HSE predicts that Co on Si's site near the interface of pseudomorphic Si0.75Ge0.25 on Si(001) (2.1 Å into the Si0.75Ge0.25 from interface 1, site bonded to 4 Si) (remark: one site in one model; this method missed its lab check) has an isotropic part of the 59Co hyperfine tensor at the atom with the largest spin, charge state -1 of -122.7 MHz.